First-principles data

GeF3-NHGe(OH)3 cluster (model of an oxidised germanium nitride surface) at the second transition state of aqueous Ge-N cleavage by H3PO4, 3 further explicit waters, etchant at 1 mol/L, associative path; at this point: H transfer
functional: B3LYP-D4/C-PCM
r(Ge–N_leaving): 1.896 Å
magnitude of the imaginary vibrational frequency: 978 cm-1

Ru(0001) with a (2×2) O adlayer at quarter-monolayer coverage in hcp hollows, band of the symmetric Ru-N stretch of N bonded to two C and two Ru (mixed with the motion of the slab's own bonds; skeletal bend at N bonded to two C and two Ru; one mode per cell) at the reacting site after the step Ti(NMe2)4 → Ti(NMe2)3* + NMe2*, 1.0 nm² cell
functional: rev-vdW-DF2
remark: such values missed their lab check in r2SCAN+rVV10; the product may have lower forms
harm. freq.: 318 cm-1